Relaxed structures from a DFT study of these cases:
- MoCl5 adsorbed on a full inhibitor layer of butanethiol (bound by BuSH + OH* → C4H9S* + H2O; 5.8 per nm²) on hydroxylated hexagonal La2O3(0001), with 10.0 OH per nm²
- the reaction [C4H9S]* + MoCl5 → Cl* + [C4H9S]MoCl4 at a full inhibitor layer of butanethiol (bound by BuSH + OH* → C4H9S* + H2O; 5.8 per nm²) on hydroxylated hexagonal La2O3(0001), with 10.0 OH per nm²
- the reaction MoCl5 → MoCl4* + Cl* at a full inhibitor layer of butanethiol (bound by BuSH + OH* → C4H9S* + H2O; 5.8 per nm²) on hydroxylated hexagonal La2O3(0001), with 10.0 OH per nm²
- the reaction O-H* + MoCl5 → O-MoCl4* + HCl at a full inhibitor layer of butanethiol (bound by BuSH + OH* → C4H9S* + H2O; 5.8 per nm²) on hydroxylated hexagonal La2O3(0001), with 10.0 OH per nm²
- MoCl5 adsorbed on a full inhibitor layer of butanethiol (bound by BuSH + OH* → C4H9S* + H2O; 5.8 per nm²), less one molecule per cell, on hydroxylated hexagonal La2O3(0001), with 10.0 OH per nm²
- the reaction [C4H9S]* + MoCl5 → Cl* + [C4H9S]MoCl4 at a full inhibitor layer of butanethiol (bound by BuSH + OH* → C4H9S* + H2O; 5.8 per nm²), less one molecule per cell, on hydroxylated hexagonal La2O3(0001), with 10.0 OH per nm²
- the reaction O-H* + MoCl5 → O-MoCl4* + HCl at a full inhibitor layer of butanethiol (bound by BuSH + OH* → C4H9S* + H2O; 5.8 per nm²), less one molecule per cell, on hydroxylated hexagonal La2O3(0001), with 10.0 OH per nm²
- the reaction MoCl5 → MoCl4* + Cl* at a full inhibitor layer of butanethiol (bound by BuSH + OH* → C4H9S* + H2O; 5.8 per nm²), less one molecule per cell, on hydroxylated hexagonal La2O3(0001), with 10.0 OH per nm²

They can include metastable forms and reference structures, such as a clean host or a free molecule. Learned potentials proposed many of the starting structures, and made any amorphous part.

A slab (C28Cl5H68La36MoO53S7, net moment 1 μB), relaxed in r2SCAN+rVV10 with the first 45 atoms held:
198
Lattice="11.7859 0 0 -5.893 10.2069 0 0 0 35" pbc="T T F"
O 1.963 1.134 6
O 5.891 1.134 6
O 9.82 1.134 6
O -0.001 4.536 6
O 3.927 4.536 6
O 7.856 4.536 6
O -1.966 7.938 6
O 1.963 7.938 6
O 5.891 7.938 6
La -0.001 2.267 6.603
La 3.928 2.267 6.603
La 7.856 2.267 6.603
La -1.965 5.67 6.603
La 1.963 5.67 6.603
La 5.892 5.67 6.603
La -3.93 9.072 6.603
La -0.001 9.072 6.603
La 3.928 9.072 6.603
O 3.926 0 8.106
O 7.855 0 8.106
O 11.784 0 8.106
O 1.962 3.402 8.106
O 5.891 3.402 8.106
O 9.82 3.402 8.106
O -0.002 6.805 8.106
O 3.926 6.805 8.106
O 7.855 6.805 8.106
La 1.96 1.131 9.585
La 5.888 1.131 9.585
La 9.817 1.131 9.585
La -0.005 4.533 9.585
La 3.924 4.533 9.585
La 7.853 4.533 9.585
La -1.969 7.936 9.585
La 1.96 7.936 9.585
La 5.888 7.936 9.585
O -0.004 2.265 10.241
O 3.924 2.265 10.241
O 7.853 2.265 10.241
O -1.968 5.668 10.241
O 1.96 5.668 10.241
O 5.889 5.668 10.241
O -3.933 9.07 10.241
O -0.004 9.07 10.241
O 3.924 9.07 10.241
O 5.89 1.059 12.016
O 1.914 1.174 12.027
O 9.861 1.166 12.021
O 5.889 7.901 11.959
O 3.966 4.58 12.069
O 7.806 4.565 12.074
O -1.91 7.915 12.121
O 1.902 7.899 12.122
O -0.001 4.555 12.308
La 3.903 2.246 12.675
La 7.879 2.231 12.679
La -2.049 5.652 12.736
La 5.892 5.745 12.697
La -3.992 9.108 12.721
La 0.003 9.092 12.674
La 3.978 9.1 12.727
La -0.011 2.178 12.842
La 2.038 5.643 12.764
O 5.884 9.97 13.969
O 5.888 2.847 14.103
O 2.476 3.324 14.33
O 9.341 3.293 14.319
O -3.99 7.147 14.261
O 3.959 7.163 14.31
O 8.089 0.195 14.408
O 3.71 0.259 14.421
H 5.877 3.657 14.667
O -1.681 5.926 15.129
O 0.006 8.708 15.101
O 5.877 5.229 15.213
O 1.634 5.916 15.206
O 0.004 2.278 15.45
La 5.92 7.774 15.648
La 5.863 0.867 15.702
La 9.689 1.359 15.847
La 8.088 4.727 15.769
La 3.701 4.772 15.825
La 2.12 1.419 15.851
La -2.075 8.055 15.888
La 2.085 8.088 15.896
La -0.038 4.561 16.005
O 7.466 2.524 16.451
O 4.34 2.566 16.537
O 4.277 9.314 16.521
O -4.261 9.364 16.511
H 7.507 2.373 17.408
H 4.209 2.48 17.489
H -4.052 9.334 17.456
H 4.161 9.266 17.481
S -0.009 6.917 17.775
S 7.832 6.595 17.869
S 4.129 6.825 17.911
S 7.689 0.169 17.999
S -1.846 3.46 18.016
S 1.851 3.612 18.087
S -1.824 10.101 18.062
H 0.274 1.802 18.325
H 1.957 1.221 18.572
H 4.269 4.484 18.58
C 1.243 2.032 18.785
H 5.757 5.395 18.901
C 4.666 5.433 18.962
H 6.391 7.939 19.241
H 8.055 2.614 19.264
H -1.554 6.01 19.309
H 2.282 8.394 19.282
H -3.695 8.47 19.337
H 5.612 1.136 19.441
C 8.756 3.442 19.418
H 8.206 4.385 19.38
C -0.729 6.716 19.433
C -4.36 7.6 19.353
C 4.556 0.869 19.541
H 3.969 1.795 19.528
C 1.701 9.3 19.47
H 0.656 9.003 19.569
H -1.165 7.685 19.696
C 1.069 2.108 20.291
H 0.54 5.21 20.271
H 11.282 0.652 20.442
C 4.194 5.591 20.396
H 3.101 5.652 20.411
H 0.408 2.943 20.536
C 0.232 6.235 20.503
H 1.145 6.836 20.491
H -4.791 10.175 20.497
H 9.117 0.135 20.57
H 6.966 5.946 20.642
H -3.154 6.483 20.734
C 7.6 6.836 20.654
C 2.197 9.994 20.725
C 4.305 0.119 20.841
H 2.036 2.328 20.759
H 9.92 2.29 20.812
C 9.444 3.273 20.764
H 4.573 6.539 20.796
H 7.488 0.683 20.914
C 0.501 0.811 20.852
H 4.219 3.508 20.865
H -1.54 4.011 20.854
H -0.957 9.432 20.87
H -2.623 9.968 20.858
H 5.743 4.306 21.172
C 4.657 4.429 21.262
H 7.667 2.696 21.841
H 6.211 8.002 21.814
H 2.786 8.202 21.756
C 8.472 3.435 21.93
H 7.994 4.415 21.862
H -1.361 5.773 21.884
C -0.403 6.304 21.89
C 7.258 7.68 21.877
H -3.931 8.597 21.866
C 2.144 9.072 21.938
H 5.542 1.439 22.021
H 1.128 8.68 22.049
C 4.563 0.951 22.095
H -0.65 7.346 22.126
H 3.826 1.758 22.156
C 0.464 0.82 22.371
H -0.091 1.687 22.74
C 4.271 4.596 22.724
H 1.475 0.883 22.783
H 3.185 4.601 22.84
H 0.708 4.667 22.772
H 5.891 10.13 22.781
C 0.494 5.722 22.972
H 1.45 6.25 23.014
H 4.647 5.541 23.124
H 3.583 10.162 23.132
H 6.914 6.027 23.247
C 7.502 6.946 23.189
C 2.568 9.769 23.222
C 9.151 3.299 23.286
H 4.67 3.79 23.343
H -3.231 6.671 23.292
C 4.495 0.108 23.361
H 9.588 2.308 23.414
H -1.831 4.031 23.401
H -0.617 9.55 23.368
H -2.361 9.804 23.443
H 7.802 0.404 23.45
H 0.035 5.78 23.961
H 7.237 7.57 24.045
H 8.448 3.454 24.107
H 2.549 9.089 24.075
H 4.612 0.717 24.258
Cl 2.142 2.817 24.942
Cl 10.673 0.716 25.749
Cl -3.966 10.055 26.078
Mo 0.738 1.82 26.399
Cl -0.513 3.773 26.406
Cl 1.202 1.919 28.562

A slab (C28Cl5H68La36MoO53S7, net moment 1 μB), relaxed in r2SCAN+rVV10 with the first 45 atoms held:
198
Lattice="11.7859 0 0 -5.893 10.2069 0 0 0 35" pbc="T T F"
O 1.963 1.134 6
O 5.891 1.134 6
O 9.82 1.134 6
O -0.001 4.536 6
O 3.927 4.536 6
O 7.856 4.536 6
O -1.966 7.938 6
O 1.963 7.938 6
O 5.891 7.938 6
La -0.001 2.267 6.603
La 3.928 2.267 6.603
La 7.856 2.267 6.603
La -1.965 5.67 6.603
La 1.963 5.67 6.603
La 5.892 5.67 6.603
La -3.93 9.072 6.603
La -0.001 9.072 6.603
La 3.928 9.072 6.603
O 3.926 0 8.106
O 7.855 0 8.106
O 11.784 0 8.106
O 1.962 3.402 8.106
O 5.891 3.402 8.106
O 9.82 3.402 8.106
O -0.002 6.805 8.106
O 3.926 6.805 8.106
O 7.855 6.805 8.106
La 1.96 1.131 9.585
La 5.888 1.131 9.585
La 9.817 1.131 9.585
La -0.005 4.533 9.585
La 3.924 4.533 9.585
La 7.853 4.533 9.585
La -1.969 7.936 9.585
La 1.96 7.936 9.585
La 5.888 7.936 9.585
O -0.004 2.265 10.241
O 3.924 2.265 10.241
O 7.853 2.265 10.241
O -1.968 5.668 10.241
O 1.96 5.668 10.241
O 5.889 5.668 10.241
O -3.933 9.07 10.241
O -0.004 9.07 10.241
O 3.924 9.07 10.241
O 5.891 1.059 12.015
O 1.916 1.175 12.028
O 9.86 1.164 12.021
O 5.889 7.902 11.961
O 3.965 4.581 12.068
O 7.807 4.565 12.079
O -1.908 7.916 12.123
O 1.901 7.901 12.126
O -0.001 4.556 12.308
La 3.905 2.248 12.673
La 7.878 2.229 12.677
La -2.047 5.654 12.735
La 5.89 5.744 12.694
La -3.991 9.108 12.721
La 0.002 9.095 12.677
La 3.979 9.099 12.727
La -0.013 2.176 12.838
La 2.035 5.645 12.763
O 5.888 9.975 13.965
O 5.89 2.845 14.106
O 2.481 3.327 14.336
O 9.345 3.282 14.316
O -3.983 7.145 14.263
O 3.957 7.165 14.311
O 8.084 0.194 14.417
O 3.715 0.268 14.418
H 5.867 3.662 14.659
O -1.679 5.917 15.134
O -0.001 8.712 15.107
O 5.87 5.226 15.2
O 1.627 5.92 15.205
O 0.009 2.28 15.448
La 5.922 7.769 15.643
La 5.859 0.871 15.709
La 8.083 4.713 15.75
La 2.125 1.412 15.837
La 9.693 1.359 15.846
La 3.695 4.777 15.825
La -2.07 8.041 15.898
La 2.086 8.094 15.894
La -0.036 4.558 16.012
O 7.466 2.518 16.456
O 4.331 2.578 16.55
O 4.283 9.317 16.508
O -4.254 9.35 16.5
H 7.507 2.361 17.412
H -4.052 9.332 17.447
H 4.21 2.498 17.504
H 4.161 9.264 17.468
S 0.026 6.898 17.789
S 7.817 6.558 17.85
S 4.123 6.846 17.907
S 7.693 0.15 18.017
S -1.856 3.455 18.019
S -1.831 10.109 18.046
H 0.314 1.742 18.099
S 1.833 3.611 18.133
H 1.98 1.206 18.499
C 1.216 1.977 18.678
H 4.14 4.546 18.713
H 5.684 5.385 18.966
C 4.598 5.488 19.034
H 8.047 2.57 19.243
H 8.127 4.349 19.32
H -1.54 5.981 19.292
H 6.408 7.886 19.256
H -3.675 8.406 19.342
C 8.71 3.429 19.393
C -0.745 6.718 19.426
C -4.344 7.54 19.352
H 2.268 8.448 19.405
C 4.515 0.896 19.523
H 5.586 1.11 19.472
H 3.975 1.851 19.471
C 1.653 9.343 19.529
H -1.222 7.68 19.641
H 0.612 9.022 19.583
H 10.979 0.612 19.837
H -5.184 9.98 20.079
C 0.857 1.916 20.152
C 0.111 0.617 20.44
H 0.236 2.776 20.412
H 0.524 5.281 20.395
C 4.151 5.774 20.457
H 3.075 5.972 20.462
C 0.182 6.31 20.557
C 7.623 6.759 20.643
H 1.077 6.935 20.557
H 8.981 0.243 20.693
H 6.941 5.905 20.651
H -3.15 6.353 20.684
C 4.157 0.179 20.815
H 1.768 1.986 20.759
H 9.886 2.351 20.823
C 9.373 3.312 20.756
H -1.64 4.082 20.85
H 4.642 6.689 20.811
H -2.805 10.143 20.805
C 2.053 10.103 20.781
H 7.329 0.795 20.87
H -1.206 9.429 20.852
H 3.832 3.762 21.09
H 5.497 4.283 21.249
C 4.458 4.61 21.389
H 7.632 2.645 21.841
H 7.832 4.38 21.808
H -3.798 8.524 21.813
C -0.219 0.414 21.908
C 8.38 3.442 21.909
H -1.431 5.821 21.895
C -0.527 6.438 21.902
C 7.365 7.626 21.871
H 6.329 7.975 21.852
H 5.52 1.327 22.029
H -0.883 7.469 22.026
H 2.567 8.383 21.965
H 0.878 8.835 22.05
C 1.893 9.246 22.033
C 4.48 0.983 22.07
H 3.866 1.889 22.091
H 5.024 9.757 22.058
H -0.725 1.287 22.325
H 0.682 0.259 22.503
C 4.212 4.953 22.85
H 0.678 5.006 22.983
H 3.164 5.199 23.026
C 0.343 6.041 23.083
H 1.234 6.669 23.149
H 4.808 5.818 23.153
C 7.64 6.911 23.188
C 4.249 0.182 23.344
C 9.055 3.402 23.273
H 7.035 6.008 23.286
H -3.098 6.616 23.267
C 2.151 10.003 23.328
H 9.063 0.184 23.369
H 7.363 0.645 23.432
H 9.566 2.453 23.445
H -1.985 4.196 23.365
H -1.006 9.501 23.374
H -2.683 10.055 23.416
H 4.465 4.123 23.513
Cl 1.713 2.59 23.785
H -0.193 6.127 24.031
H 7.409 7.557 24.038
H 8.333 3.534 24.081
H 4.465 0.777 24.233
H 2.01 9.358 24.198
Cl -0.344 0.841 25.499
Mo 0.943 2.745 25.895
Cl 2.151 4.713 26.124
Cl -0.942 3.889 26.305
Cl 2.068 1.747 27.531

A slab (C28Cl5H68La36MoO53S7, net moment 1.4 μB), relaxed in r2SCAN+rVV10 with the first 45 atoms held:
198
Lattice="11.7859 0 0 -5.893 10.2069 0 0 0 35" pbc="T T F"
O 1.963 1.134 6
O 5.891 1.134 6
O 9.82 1.134 6
O -0.001 4.536 6
O 3.927 4.536 6
O 7.856 4.536 6
O -1.966 7.938 6
O 1.963 7.938 6
O 5.891 7.938 6
La -0.001 2.267 6.603
La 3.928 2.267 6.603
La 7.856 2.267 6.603
La -1.965 5.67 6.603
La 1.963 5.67 6.603
La 5.892 5.67 6.603
La -3.93 9.072 6.603
La -0.001 9.072 6.603
La 3.928 9.072 6.603
O 3.926 0 8.106
O 7.855 0 8.106
O 11.784 0 8.106
O 1.962 3.402 8.106
O 5.891 3.402 8.106
O 9.82 3.402 8.106
O -0.002 6.805 8.106
O 3.926 6.805 8.106
O 7.855 6.805 8.106
La 1.96 1.131 9.585
La 5.888 1.131 9.585
La 9.817 1.131 9.585
La -0.005 4.533 9.585
La 3.924 4.533 9.585
La 7.853 4.533 9.585
La -1.969 7.936 9.585
La 1.96 7.936 9.585
La 5.888 7.936 9.585
O -0.004 2.265 10.241
O 3.924 2.265 10.241
O 7.853 2.265 10.241
O -1.968 5.668 10.241
O 1.96 5.668 10.241
O 5.889 5.668 10.241
O -3.933 9.07 10.241
O -0.004 9.07 10.241
O 3.924 9.07 10.241
O 5.891 1.059 12.016
O 1.916 1.173 12.027
O 9.86 1.166 12.02
O 5.889 7.902 11.959
O 3.967 4.58 12.069
O 7.806 4.565 12.075
O -1.91 7.917 12.122
O 1.902 7.899 12.124
O -0.001 4.555 12.314
La 3.905 2.247 12.672
La 7.878 2.232 12.677
La -2.048 5.653 12.735
La 5.891 5.744 12.695
La -3.993 9.108 12.719
La 0.003 9.092 12.673
La 3.977 9.101 12.725
La -0.011 2.173 12.841
La 2.038 5.644 12.764
O 5.88 9.975 13.964
O 5.889 2.848 14.101
O 2.481 3.322 14.334
O 9.34 3.289 14.322
O -3.987 7.15 14.264
O 3.958 7.165 14.313
O 8.086 0.197 14.409
O 3.717 0.261 14.425
H 5.876 3.659 14.662
O -1.682 5.924 15.128
O 0.008 8.706 15.1
O 5.878 5.227 15.208
O 1.634 5.915 15.205
O 0.007 2.277 15.449
La 5.92 7.771 15.647
La 5.866 0.867 15.695
La 9.691 1.357 15.844
La 8.09 4.725 15.765
La 3.702 4.771 15.823
La 2.126 1.423 15.851
La -2.076 8.056 15.884
La 2.086 8.087 15.896
La -0.037 4.56 16
O 7.469 2.523 16.452
O 4.347 2.567 16.538
O 4.277 9.309 16.522
O -4.26 9.364 16.504
H 7.505 2.374 17.409
H -4.054 9.333 17.45
H 4.221 2.475 17.49
H 4.157 9.266 17.481
S -0.014 6.915 17.774
S 7.832 6.598 17.866
S 4.134 6.817 17.915
S 7.691 0.169 17.999
S -1.844 3.462 18.01
S 1.853 3.613 18.08
S -1.826 10.1 18.059
H 0.271 1.812 18.352
H 1.952 1.224 18.582
H 4.298 4.472 18.566
C 1.246 2.04 18.798
H 5.765 5.401 18.916
C 4.673 5.424 18.964
H 6.384 7.95 19.223
H 8.047 2.633 19.257
H -1.563 6.01 19.305
C -4.366 7.614 19.341
H 2.272 8.375 19.261
H -3.702 8.484 19.325
H 5.62 1.122 19.44
C 8.761 3.451 19.413
H 8.223 4.401 19.384
C -0.737 6.714 19.431
C 4.564 0.855 19.543
H 3.977 1.781 19.538
C 1.707 9.289 19.462
H 0.66 9.007 19.572
H -1.17 7.683 19.696
C 1.094 2.133 20.306
H 0.528 5.202 20.265
H 3.083 5.581 20.391
C 4.178 5.561 20.392
H 11.32 0.667 20.5
H 0.429 2.965 20.55
C 0.222 6.227 20.501
H 1.136 6.826 20.492
H -4.746 10.204 20.537
H 9.163 0.071 20.553
H 6.962 5.958 20.627
C 7.586 6.854 20.647
H -3.165 6.513 20.739
C 2.232 9.965 20.714
C 4.318 0.099 20.841
H 9.907 2.27 20.796
H 2.066 2.366 20.757
C 9.449 3.262 20.755
H 4.314 3.475 20.836
H -1.521 3.985 20.846
H 4.516 6.522 20.799
H 7.555 0.675 20.907
C 0.545 0.839 20.892
H -0.943 9.412 20.862
H -2.609 9.948 20.862
H 5.767 4.364 21.223
C 4.673 4.416 21.264
H 2.765 8.153 21.739
H 7.659 2.719 21.829
H 6.179 8.031 21.775
C 8.485 3.435 21.926
H 8.033 4.429 21.87
H -1.372 5.764 21.881
C -0.413 6.292 21.888
C 7.219 7.693 21.866
H -3.954 8.6 21.883
C 2.155 9.045 21.927
H 5.571 1.406 22.018
H 1.126 8.689 22.044
C 4.585 0.929 22.093
H -0.657 7.334 22.129
H 3.858 1.746 22.15
C 0.531 0.868 22.411
C 4.21 4.536 22.707
H 1.546 0.956 22.806
H -0.036 1.728 22.777
H 3.123 4.455 22.773
H 0.691 4.647 22.764
H -5.804 10.174 22.84
C 0.483 5.702 22.967
H 1.443 6.224 23.007
H 4.491 5.503 23.132
H 3.642 10.078 23.114
H 6.797 6.035 23.207
C 7.41 6.94 23.176
C 2.612 9.725 23.208
C 9.164 3.265 23.277
H 4.643 3.757 23.338
H -3.333 6.636 23.303
C 4.507 0.092 23.362
H 7.88 0.386 23.438
H 9.581 2.262 23.386
H -1.803 3.977 23.401
H -0.613 9.526 23.374
H -2.355 9.8 23.447
H 0.028 5.761 23.958
H 7.139 7.56 24.032
H 8.467 3.421 24.102
H 2.569 9.047 24.062
H 4.632 0.705 24.256
Cl 2.129 2.866 25.039
Cl 10.641 0.737 25.739
Cl -4.004 10.073 26.078
Mo 0.696 1.827 26.44
Cl -0.56 3.777 26.466
Cl 1.125 1.876 28.61

A slab (C28H68La36O53S7), relaxed in r2SCAN+rVV10 with the first 45 atoms held:
192
Lattice="11.7859 0 0 -5.893 10.2069 0 0 0 32.5" pbc="T T F"
O 1.963 1.134 6
O 5.891 1.134 6
O 9.82 1.134 6
O -0.001 4.536 6
O 3.927 4.536 6
O 7.856 4.536 6
O -1.966 7.938 6
O 1.963 7.938 6
O 5.891 7.938 6
La -0.001 2.267 6.603
La 3.928 2.267 6.603
La 7.856 2.267 6.603
La -1.965 5.67 6.603
La 1.963 5.67 6.603
La 5.892 5.67 6.603
La -3.93 9.072 6.603
La -0.001 9.072 6.603
La 3.928 9.072 6.603
O 3.926 0 8.106
O 7.855 0 8.106
O 11.784 0 8.106
O 1.962 3.402 8.106
O 5.891 3.402 8.106
O 9.82 3.402 8.106
O -0.002 6.805 8.106
O 3.926 6.805 8.106
O 7.855 6.805 8.106
La 1.96 1.131 9.585
La 5.888 1.131 9.585
La 9.817 1.131 9.585
La -0.005 4.533 9.585
La 3.924 4.533 9.585
La 7.853 4.533 9.585
La -1.969 7.936 9.585
La 1.96 7.936 9.585
La 5.888 7.936 9.585
O -0.004 2.265 10.241
O 3.924 2.265 10.241
O 7.853 2.265 10.241
O -1.968 5.668 10.241
O 1.96 5.668 10.241
O 5.889 5.668 10.241
O -3.933 9.07 10.241
O -0.004 9.07 10.241
O 3.924 9.07 10.241
O 5.883 1.063 12.009
O 1.908 1.167 12.033
O 9.866 1.163 12.029
O 5.895 7.901 11.959
O 3.96 4.587 12.079
O 7.807 4.566 12.064
O -1.899 7.91 12.123
O 1.905 7.905 12.127
O -0.005 4.552 12.281
La 3.894 2.248 12.675
La 7.871 2.229 12.677
La -2.048 5.649 12.745
La 5.897 5.741 12.688
La -3.976 9.097 12.721
La 0.001 9.103 12.682
La 3.984 9.097 12.729
La -0.011 2.195 12.835
La 2.024 5.648 12.761
O 5.916 9.923 14.003
O 5.868 2.852 14.097
O 2.427 3.332 14.324
O 9.289 3.296 14.312
O -3.957 7.108 14.255
O 3.964 7.171 14.314
O 8.092 0.197 14.408
O 3.748 0.268 14.391
H 5.883 3.662 14.658
O 0.019 8.721 15.112
O 5.874 5.238 15.196
O -1.625 5.883 15.152
O 1.645 5.931 15.21
O -0.038 2.282 15.408
La 5.937 7.786 15.627
La 5.819 0.885 15.713
La 2.073 1.377 15.806
La 9.658 1.369 15.844
La 8.096 4.748 15.755
La 3.716 4.787 15.783
La -2.025 8.02 15.923
La 2.093 8.104 15.903
La 0.026 4.547 16.07
O 7.419 2.549 16.445
O 4.276 2.58 16.513
O -4.204 9.326 16.478
O 4.306 9.327 16.542
H 4.038 2.43 17.442
H 7.468 2.415 17.404
H -3.994 9.36 17.424
H 4.192 9.267 17.5
S 0.039 6.9 17.78
S 7.849 6.627 17.905
S 4.136 6.788 17.886
S 7.72 0.217 17.99
S -1.91 3.53 17.981
S -1.902 10.128 18.089
S 1.915 3.241 18.155
H 4.279 4.43 18.515
H 5.781 5.334 18.809
C 4.691 5.373 18.898
H 0.437 1.593 19.121
H 6.214 7.947 19.068
H 2.394 8.376 19.145
H -3.952 8.697 19.138
C 7.28 7.757 19.233
H 5.733 1.021 19.343
H 7.989 2.748 19.271
C 8.728 3.546 19.412
H 8.216 4.512 19.392
H -1.507 6.071 19.37
C 1.884 9.301 19.425
C 4.679 0.805 19.54
C 0.883 2.522 19.492
C -0.655 6.75 19.454
H 4.144 1.758 19.596
H 0.062 3.212 19.661
H -1.052 7.733 19.72
H 0.852 9.038 19.657
H 9.494 0.005 20.348
H 0.608 5.215 20.262
H 3.177 5.49 20.414
C 4.27 5.507 20.35
H 1.26 6.825 20.438
C 0.332 6.25 20.493
H 2.384 1.477 20.619
C 7.503 7.219 20.635
C 2.576 9.928 20.624
C 9.441 3.339 20.737
H 7.028 6.24 20.744
H 4.597 6.482 20.727
C 1.642 2.261 20.781
H 9.878 2.337 20.764
H 4.502 3.434 20.83
H -1.513 4.046 20.814
H -3.211 7.073 20.808
H -0.728 9.358 20.828
C 4.539 0.046 20.854
H 7.959 0.65 20.904
H -2.383 9.894 20.978
H 2.19 3.166 21.073
H 5.954 4.375 21.054
C 4.869 4.396 21.199
H 3.164 8.071 21.53
H -4.459 9.187 21.485
H 0.1 0.987 21.58
H 5.851 8.251 21.557
C 6.939 8.18 21.678
H 7.654 2.856 21.845
C 2.607 8.971 21.811
H 5.903 1.372 21.862
C 0.7 1.846 21.908
C 8.515 3.53 21.935
H 8.108 4.548 21.916
H -1.208 5.834 21.949
C -0.24 6.347 21.906
H 1.586 8.638 22.026
C 4.936 0.895 22.059
H -0.011 2.655 22.096
H -0.453 7.397 22.136
H 4.216 1.709 22.179
C 4.549 4.541 22.679
H 0.892 4.709 22.762
H 3.473 4.473 22.858
H 1.665 6.284 22.936
H 4.229 9.954 22.868
C 0.701 5.769 22.954
H 2.108 0.658 23.055
H 4.88 5.513 23.056
C 7.282 7.762 23.101
C 3.214 9.592 23.061
C 1.428 1.501 23.198
C 5.016 0.087 23.347
H 9.639 2.285 23.311
C 9.221 3.292 23.263
H 5.038 3.767 23.275
H 6.917 6.754 23.312
H -3.421 7.756 23.251
H -0.09 9.538 23.291
H 8.512 0.236 23.401
H -1.74 3.996 23.401
H -1.818 9.773 23.544
H 2.025 2.347 23.55
H 6.845 8.439 23.837
H 3.267 8.873 23.882
H 0.728 1.233 23.993
H 0.292 5.857 23.963
H 8.537 3.411 24.106
H 5.228 0.725 24.207
